First-principles data

| Crystal | Case | Theory | Remark | log10 k_des (s⁻¹) at 200 °C | log10 k_des (s⁻¹) at 300 °C | log10 k_des (s⁻¹) at 400 °C |
|---|---|---|---|---|---|---|
| CH3C(CH2)CH3 adsorbate on NiAl(100), Al-terminated | - | detailed balance with unit sticking on RPBE//rev-vdW-DF2 | the same calculation in rev-vdW-DF2 missed its lab check on binding energies | 10.4 | 11.6 | 12.4 |
| Al(iPrNC(CH3)NiPr)(C2H5)2 on Al-terminated Ni2Al3(10-11) | iPr-amd: N,N'-diisopropylacetamidinate | detailed balance with unit sticking on r2SCAN+rVV10//rev-vdW-DF2 | the same calculation in rev-vdW-DF2 missed its lab check on binding energies; some starts fell apart, so it may be short-lived | 2.6 | 6.2 | 8.6 |
| cyclo-CH2CH2CH2CH2CH2CH2_ads at the Rh(100) surface | - | detailed balance with unit sticking on r2SCAN+rVV10//rev-vdW-DF2 | the same calculation in rev-vdW-DF2 missed its lab check on binding energies | 5.3 | 7.0 | 8.2 |
| Al(CH3)F2 adsorbed on Al-terminated D023-ZrAl3(110) | - | detailed balance with unit sticking on optB88-vdW//rev-vdW-DF2 | the same calculation in rev-vdW-DF2 missed its lab check on binding energies | -3.2 | 0.4 | 2.9 |